Q: What does RPBE give for the hop of a host Si atom into an adjacent Si vacancy in Ti5Si3 (pentatitanium trisilicide) (space group P63/mcm) (hop length 3.88 Å, hop vector (0, -0.39, 0.5) in units of the lattice vectors a, b, c) (remark: not checked against measurements; not relaxed in its magnetic state; the jump passes through an intermediate minimum)?
A: The migration barrier is 4.28 eV.

Q: What does LAK on r2SCAN geometries give for an O atom (bonded to 1 In and 2 Ga; 2.84 Å from the defect) at an O vacancy holding two H (charge 0; as two H on metals; the missing O was bonded to 1 In and 2 Ga; nearest metals Ga at 2.0 Å, In at 2.0 Å, Ga at 2.4 Å, Ga at 3.0 Å and Ga at 3.2 Å) in amorphous indium-gallium oxide (1:5 In:Ga) (remark: such values missed their lab check; a learned potential made the glass; the sign means little, as η is near 1)?
A: The ¹⁷O C_Q is 3.79 MHz.

Task: estimate the r²SCAN result for a Ga atom (bonded to 4 O; 3.78 Å from the defect) at interstitial H (charge -1; as H on metal; nearest metals Zn at 1.6 Å, Ga at 1.7 Å, Zn at 3.0 Å, Ga at 3.2 Å and In at 3.3 Å) in a-InGaZnO4 (cooling rate 3 K/ps) (remark: not checked against measurements; a learned potential made the glass; usually not the lowest form at this charge; without the cell's charged background, about 0.2 eV higher per unit of positive charge; with the core hole its sign may differ).
Answer: Ga 1s BE shift (initial state only) vs. mean Ga BE of the defect-free film -0.33 eV and defect-induced initial-state shift in the Ga 1s binding energy of the same atom -0.18 eV

Task: estimate the HSE06 result for the F_O-Mg_Ti associate in anatase titanium(IV) oxide (charge 0, spin 1/2, about C2v symmetry, nucleus: O with 3 Ti at 1.92 to 2.00 Å, 2.7 Å from the atom with the most spin, mean of 4 alike) (remark: this charge is never the stable one).
Answer: smallest-magnitude principal value of the ¹⁷O hyperfine tensor -2.82 MHz, oxygen-17 hyperfine interaction tensor eigenvalue with the middle absolute value -2.99 MHz, ¹⁷O HFC principal value Aii (greatest in magnitude) -21.7 MHz and core-polarisation term of the isotropic ¹⁷O HFCC 5.15 MHz